CdZn3O4 in P3m1, neutral Zn-on-Cd antisite, 32-atom cell, from the pure elements by DFT (PBEsol) → E_f -1.09 eV